Simulation summary

[PBEsol] HfTiFeIr(110) surface (F-43m), d_slab = 8.8 Å: net spin moment = 0.0 μB/atom
[HSE06] LiCaGaF6(11-20) surface (P312), d_slab = 7.6 Å: mean NN distance = 1.877 Å, slab thickness between the outermost nuclei = 7.027 Å, shortest nearest-neighbor distance = 1.747 Å
[HSE06] Sr2CaIn2As4 (P-1), neutral Ca vacancy, 36-atom cell, from the pure elements (remark: doubtful: it includes the strain energy of another functional's geometry): formation enthalpy = 3.4 eV
[r2SCAN+SOC] LaIn3Bi2(001) surface (C2/c), d_slab = 13.8 Å: WF = 4.0 eV
[TPSS] Cs2InCrI6 (Fm-3m) (remark: not the ground state): net spin moment = 0.3 μB/atom
[HSE06] CaNiSi2 (C2/c), Pb substituting for Si (4-fold site), 1 in 16: DOS within ~0.4 eV of EF = 0.323 states/eV per atom
[r2SCAN] Ta2WN3 (P-6m2), (11-20) surface, 7.3 Å film: E_surf = 2.7 J m⁻²
[PBEsol] ScFeCo2Sb2 (Pmn2_1): bulk modulus B0 = 133 GPa
[TM] ScHfIr2 (P4/mmm): DOS within ~0.2 eV of EF = 0.449 states/eV per atom, average electron speed at the Fermi level = 5.341 10⁵ m/s
[v2-sregTM] Pu2Ni2In(100) surface (P4/mbm), d_slab = 14.2 Å (remark: not the ground state): net spin moment = 2.1 μB/atom
[AM05] rock-salt TiN (Fm-3m): DOS within ~0.4 eV of EF = 0.406 states/eV per atom
[r2SCAN+D3(BJ)] Ge3As2P (C2/m), isolated sheet, 2-layer: calculated band gap = 1.2 eV
[PBEsol] NbVFe2 (P4/mmm), neutral missing vanadium atom (Va_V), 32-atom simulation cell, with respect to the elemental phases (remark: doubtful: it relaxed to a cell whose proportions differ from the given one's by over 8%): formation enthalpy = 3.5 eV
[PET-OMAD-S (machine-learned potential)] LaTaN2O (Fmm2), carbon substituting for nitrogen (CN) (4-fold site), sublattice concentration 1/12: substitution energy = 3.1 eV
[MACE-MPA-0 (machine-learned potential)] Sr2AgGeSi2 (Fmmm), neutral germanium on the silicon site (GeSi), 24-atom simulation cell, with respect to the elemental phases: formation enthalpy = -0.1 eV
[PBEsol] IrRh2In4(10-11) surface (R-3m), d_slab = 7.7 Å: E_surf = 1.4 J m⁻²